Computed values

Task: estimate the HISS result for a Ga dangling-bond centre with two As and one O neighbours near the interface of Al2O3 and cation-terminated In0.5Ga0.5As(001) (0.5 Å into the In0.5Ga0.5As from interface 2, the lower cation-terminated (001) face of In0.5Ga0.5As against Al2O3, total charge 0, reaction: Ga-H → bare Ga + H on a nearby anion) (remark: one path at one site in one model; not checked against measurements).
Answer: forward barrier 1.44 eV

Task: estimate the PBEsol ΔSCF on r2SCAN+rVV10 geometries result for a C atom (bonded to 2 H, C and S) of intact adsorbed BuSH on bare W(110) (coverage 0.88 per nm²) (remark: not checked against measurements; at best metastable, as a reacted form is lower).
Answer: core-level C 1s binding-energy shift (relative to C bonded to 2 H, C and S in gaseous BuSH, after adding the adsorbate-free surface's work function) -1.40 eV

Task: estimate the PBEsol result for vanadium (V, which isn't a vacancy) on Co's site next to a vacancy of Co in hcp Co (P63/mmc) (in the lowest form on its migration path) (remark: a rival form or path lies close; the same calculation in RPBE missed its lab check).
Answer: relaxation volume -2.9 Å³

Q: What does r2SCAN molecular dynamics give for the Mo knock-on in molybdenum(IV) sulfide (MoS2) (2H polytype (6 S neighbours), 150-atom box at 0 K on the r2SCAN+rVV10 lattice, knock-on aimed ~3° off one bond and away from its partner, 42° from head-on at a bonded neighbour, 47° from the c axis, clearing the S atom 3.8 Å ahead by 1.3 Å) (remark: not checked against measurements)?
A: The threshold displacement energy (for any lasting damage) is 26.0 eV and the threshold displacement energy (for a Frenkel pair, not necessarily of the struck atom) is 26.0 eV.

Q: What does ωB97M-V//r2SCAN+rVV10 give for SiH2I2 adsorbate on a hydroxylated In2O3(111) surface (bixbyite structure) with a bridging OH coverage of 3.4 per nm² (0.56 intact molecules per nm²) (remark: not checked against measurements; at best metastable, as a reacted form is lower in r2SCAN+rVV10)?
A: The adsorption energy (negative if bound) is -1.47 eV.

Q: What does RPBE//rev-vdW-DF2 give for the reaction N2* → 2 N* on Rh(100) (remark: not checked against measurements)?
A: The reaction energy (each species adsorbed separately) is -0.34 eV.

Q: What does binary-encounter-Bethe (BEB) theory on G0W0 levels//ωB97X-D3(BJ) give for gaseous TeO2(OH) (name: hydroxodioxotellurium) (remark: not checked against measurements)?
A: The electron-impact ionization rate coefficient (Maxwellian electrons, kT = 2 eV) is 1.3e-16 m³/s, the electron-impact ionization rate coefficient (Maxwellian electrons, kT = 3 eV) is 1.3e-15 m³/s, the electron-impact ionization rate coefficient (Maxwellian electrons, kT = 5 eV) is 9.9e-15 m³/s and the electron-impact ionization rate coefficient (Maxwellian electrons, kT = 10 eV) is 5.6e-14 m³/s.

Q: What does optB88-vdW//rev-vdW-DF2 give for MoH2Cp2 adsorbed on Si-terminated tetragonal MoSi2(112) precovered with 3.6 N(CH3)2 per nm² (surface cell area 1.65 nm²) (remark: the same calculation in rev-vdW-DF2 missed its lab check on clean surfaces; an adsorbed state may be short-lived; it binds differently on the clean surface)?
A: The change in adsorption energy from the clean surface (positive if weaker) is 0.72 eV.

Task: estimate the r2SCAN result for a Ga atom (bonded to 5 O; 3.56 Å from the defect) at interstitial H (charge +1; as a hydroxyl; nearest metals Ga at 2.3 Å, Ga at 2.4 Å, Zn at 2.5 Å, Zn at 2.9 Å and Ga at 3.1 Å) in amorphous phase of In-Ga-Zn-O with 1:3:2 cation stoichiometry (remark: not checked against measurements; a learned potential made the glass; includes a lasting rearrangement of the glass; without the cell's charged background, about 0.2 eV higher per unit of positive charge; with the core hole its sign may differ).
Answer: initial-state Ga 1s binding-energy shift (relative to its element's mean in the defect-free film) -0.28 eV and initial-state Ga 1s binding-energy shift (relative to the same atom without the defect) -0.01 eV

Q: What does ωB97M-V//ωB97X-D3(BJ) give for the gas-phase ion-pair formation e⁻ + SnCl2(NMe2) → SnCl2⁻ + NMe2⁺ (rearranged) + e⁻ (remark: not checked against measurements)?
A: The thermochemical threshold energy at 0 K is 5.19 eV.

Task: estimate the HSE06 result for Zn on Ge's site in rutile GeO2 (P42/mnm) (charge 0, spin 1, about Cs symmetry, nucleus: O with 2 Ge at 1.95 to 1.97 Å and 1 Zn at 2.09 Å, with the most spin).
Answer: principal ¹⁷O hyperfine value (smallest in size) 30.9 MHz, principal ¹⁷O hyperfine value (middle in size) 36.6 MHz, principal ¹⁷O hyperfine value (largest in size) -153 MHz and core-polarization part of the isotropic ¹⁷O hyperfine coupling 55.9 MHz

Task: estimate the DD-PBE0 on HSE06 geometries result for Pt on Ga's site in zinc-blende GaAs (F-43m) (charge +1, spin 1, about Cs symmetry, nucleus: As with 4 Ga at 2.45 to 2.46 Å, 6.2 Å from the atom with the most spin, mean of 2 alike, the lower in isotropic coupling's size of 2 such) (remark: the ground state is unsure; sensitive to the k-mesh; the isotropic part lacks core polarization).
Answer: isotropic ⁷⁵As hyperfine coupling a 10.6 MHz and axial ⁷⁵As hyperfine coupling b (A∥ = a + 2b) 7.46 MHz

Task: estimate the harmonic transition-state theory on RPBE//rev-vdW-DF2 result for the surface step HfF4* + H* → HfF3* + HF* on the Hf/N-terminated (100) face of HfN (remark: a lower path, on which other bonds change too, may exist; freeing the products takes more than this barrier; a lower minimum lies just before the saddle; only an estimate, as no saddle converged; a reactant or product has no intact minimum).
Answer: log10 of the forward rate constant in s⁻¹ (200 °C, per site at unit coverages) -14.5, log10 of the forward rate constant in s⁻¹ (300 °C, per site at unit coverages) -9.5 and log10 of the forward rate constant in s⁻¹ (400 °C, per site at unit coverages) -6.0

Q: What does rev-vdW-DF2 give for adsorbed SiCH3 on the Al/Cu-terminated (001) facet of the η2 phase of CuAl (lattice parameters a > c > b) (remark: this method missed its lab check)?
A: The formation energy (against CH4(g), SiH4(g) and H2(g)) is -0.26 eV.

Task: estimate the r2SCAN on r2SCAN+rVV10 geometries result for intact adsorbed pyridine on (2×1)-reconstructed bare diamond(100) surface with unbuckled dimers (adsorption density 0.99 nm⁻²).
Answer: shift of the vacuum level by the adsorbate (relative to the adsorbate-free surface) -0.51 eV

Task: estimate the r2SCAN result for Sr on Zr's site next to Ti on Zr's site in monoclinic ZrO2 (P21/c) (charge -2).
Answer: Bader charge of O (mean over 2 atoms 3.2 Å from the defect's centre) -1.29 e, Bader charge of O (one atom 3.4 Å from the defect's centre) -1.31 e, Bader charge of O (one atom 3.5 Å from the defect's centre) -1.34 e, Bader charge of O (mean over 2 atoms 4.0 Å from the defect's centre) -1.35 e, Bader charge of O (one atom 4.3 Å from the defect's centre) -1.36 e and Bader charge of Zr (one atom 4.3 Å from the defect's centre) 2.63 e

Task: estimate the r2SCAN result for an O atom (bonded to 2 In and 1 Ga; 3.21 Å from the defect) at an O vacancy with one H 4.3 Å away (charge -1; as H on metal; the missing O was bonded to 2 In and 2 Zn; the metals nearest to the vacant site are In at 1.7 Å, Zn at 1.9 Å, Zn at 2.0 Å, Zn at 2.6 Å and Zn at 3.3 Å) in amorphous In-Ga-Zn oxide (In:Ga:Zn = 1:1:2) (remark: not checked against measurements; a learned potential made the glass; it may ionize in a larger cell; metals trap two of the electrons, and in HSE06 such forms are almost never as stable as charge +1; includes a lasting rearrangement of the glass; without the cell's charged background, about 0.2 eV higher per unit of positive charge; with the core hole its sign may differ).
Answer: initial-state O 1s binding-energy shift (relative to its element's mean in the defect-free film) 0.15 eV and initial-state O 1s binding-energy shift (relative to the same atom without the defect) -0.03 eV

Q: What does LC-ωPBE-D3(BJ)/SMD//B3LYP-D4 give for the oxidation of the Si–Ge bond in SiH3-GeH3 (a cluster model of SiGe) by aqueous H2O2 in the presence of HF (3 additional explicit water molecules, 1 M preassociated etchant, stepwise oxidation) (remark: this method missed its lab check; the change with temperature is unreliable; ωB97M-V's barriers for Ge and SiGe are far above those from measured etch rates)?
A: The log10 of the Eyring rate per bond in s⁻¹ (80 °C, 1 mol/L of preassociated etchant) is -10.4.

Q: What does r2SCAN+rVV10 give for the band of the Si-O stretch of OH bonded to Hf and Si (one mode per cell) at the reacting site after the step Hf-O-H* + TiCl4 → Hf-O-TiCl3* + HCl (earlier: HfCl4 binds at O-H and loses Cl as HCl, then H2O replaces the grafted group's Cl with OH, releasing HCl (three times)) on α-cristobalite SiO2(101) slab bearing 4.9 single silanols (≡Si-OH) per square nanometer of surface (cell area 1.6 nm²) (remark: the product may have lower forms; less sure, as it couples to atoms that were held)?
A: The share of the named motion in the band is 78 %.

Q: What does r2SCAN on HSE06 geometries give for a Mo interstitial in alpha-aluminium oxide (charge +1, spin 1/2, about Ci symmetry, nucleus: Al with 6 O at 1.84 to 1.98 Å, 3.69 Å from the atom with the most spin, mean of 2 alike) (remark: the sign means little, as η is near 1)?
A: The quadrupole coupling eQVzz/h of ²⁷Al is 2.76 MHz.

Task: estimate the r2SCAN result for a Ga atom (neighbours O at 1.92, 1.98, 2.00, 2.01 and 2.06 Å; H at 1.64 Å; nearest metal Ga at 2.74 Å; 1.64 Å from the defect) at interstitial H (charge -1; as H on metal; nearest metals Ga at 1.6 Å, Ga at 1.7 Å, Ga at 2.8 Å, Ga at 3.0 Å and Ga at 3.1 Å) in non-crystalline Ga-Zn oxide of metal composition Ga:Zn = 5:1 (remark: such values missed their lab check; a learned potential made the glass; usually not the lowest form at this charge).
Answer: quadrupole coupling C_Q of ⁷¹Ga -16.0 MHz and field-gradient asymmetry η 0.47

Task: estimate the rev-vdW-DF2 result for the reaction Ru(acac)(CO)* → Ru(acac)* + CO* on Al/Ru-terminated RuAl(110) (acac: acetylacetonate) (remark: this method puts whole depositions too far uphill).
Answer: reaction energy (each species adsorbed separately) -0.03 eV

Q: What does r2SCAN-D4/SMD//B3LYP-D4 give for oxidation in aqueous solution of the Si-Si bond in SiF-Si at a corner atom of a ten-silicon-atom cage capped with H, mimicking a (111) face, by H2O2 together with HF (3 additional explicit water molecules, 1 M preassociated etchant, stepwise oxidation) (remark: this method missed its lab check)?
A: The Gibbs energy of the reactant complex relative to the separated reactants (25 °C) is 23.6 kJ/mol, the Gibbs energy of the first transition state relative to the separated reactants (Si-O forms and H transfer, 25 °C) is 63.6 kJ/mol, the Gibbs energy of the second transition state relative to the separated reactants (Si-O forms, Si-Si breaks, O-O breaks and H transfer, 25 °C) is 46.4 kJ/mol and the Gibbs energy of the product complex relative to the separated reactants (25 °C) is -469.3 kJ/mol.

Q: What does r2SCAN+rVV10 give for Cu adatom on freestanding monolayer 1T-PtSe2 (remark: at one charge the adatom has sunk in, nearly as a split interstitial; such values missed their lab check)?
A: The transition level above valence band (0/-1) is 1.35 eV, the transition level below conduction band (0/-1) is 0.23 eV and the transition level relative to the vacuum level (0/-1) is -4.60 eV.

Task: estimate the LAK on r2SCAN geometries result for cubic SrTiO3 (Pm-3m) with Nb/(Nb+Ti) = 6.25% (1.0×10²¹ cm⁻³) (neutral dopants in a periodic supercell, undoped r2SCAN lattice parameters, without SOC) (remark: the same calculation in HSE06 missed its lab check; forms that distort the whole host were lower).
Answer: Fermi level above the valence band edge 2.741 eV, optical effective mass of the electrons 0.748 m_e and unscreened plasma energy 1.39 eV

Q: What does RPBE on rescaled r2SCAN geometries give for an unsupported 1.31-nm-thick nanosheet with (0001) faces, made of tantalum disilicide (TaSi2) (P6222, #180) (6-atomic-layer-thick film) (remark: this method missed its lab check on elements' work functions)?
A: The work function is 4.11 eV.

Q: What does r2SCAN give for B solute at the fcc Cu Σ5 (001) twist boundary (areal solute density 1.56 atoms/nm²) (remark: this method missed its lab check)?
A: The segregation energy from its most stable site in bulk Cu (negative if bound) (most stable site) is -1.58 eV.

Q: What does transition-state theory on PBEsol with r2SCAN+rVV10's prefactor give for a single Rh adatom on monolayer WS2 (remark: the same calculation in r2SCAN+rVV10 missed its lab check on barriers)?
A: The rate per path of hopping in the easiest direction (25 °C) is 0.0016 s⁻¹, the rate per path of hopping in the easiest direction (100 °C) is 2.1 s⁻¹, the rate per path of hopping in the easiest direction (250 °C) is 8000 s⁻¹ and the rate per path of hopping in the easiest direction (400 °C) is 760000 s⁻¹.

Q: What does r2SCAN+rVV10 give for the band of the N-C stretch of CH3 bonded to N (mixed with the C-C stretch of CH3 bonded to C; the 3rd highest in wavenumber of 3 such; 2 modes per cell) at the reacting site after the step N-H* + Hf(NEtMe)4 → N-Hf(NEtMe)3* + HNEtMe on (10-10) surface of AlN with one NH2 group bonded to each outermost aluminum and one hydrogen atom to each outermost nitrogen (cell area 0.9 nm²) (remark: noisy force constants; the product may have lower forms)?
A: The harmonic wavenumber of the band's lowest mode is 986 cm-1 and the harmonic wavenumber of the band's highest mode is 1002 cm-1.

Q: What does r2SCAN give for yttrium-doped R3m InGaZnO4 with a dopant concentration of 1.4×10²¹ cm⁻³ (11.1% of the zinc sites) (crystal with separate Ga and Zn layers, neutral dopants in a periodic supercell, undoped r2SCAN lattice parameters, without SOC) (remark: not checked against measurements)?
A: The number of free electrons per dopant is 1.

Task: estimate the rev-vdW-DF2 result for O3 adsorbate on Ru(10-15) predosed with 1.2 dmbd per square nanometre (1.69 nm² cell, dmbd: 2,3-dimethylbutadiene) (remark: includes a transfer of charge that depends on the cell, and is probably overstated; an adsorbed state may be short-lived; only a state on top of the layer, and a chemisorbed one may have been missed; it may split as it lands).
Answer: net Bader charge on the adsorbate -0.43 e, work function change on adsorption 0.90 eV and highest harmonic wavenumber of the adsorbate 1052 cm-1

Task: estimate the PBEsol on HSE06 geometries result for a substitutional Zn dopant neighboring a Ni interstitial in elemental silicon (Si) (charge -1, spin 1/2, about Cs symmetry, nucleus: Si with 4 Si at 2.36 Å, 8.01 Å from the atom with the most spin, mean of 2 alike) (remark: the isotropic part lacks core polarization).
Answer: isotropic ²⁹Si hyperfine coupling a -8.70 MHz and axial ²⁹Si hyperfine coupling b (A∥ = a + 2b) -1.82 MHz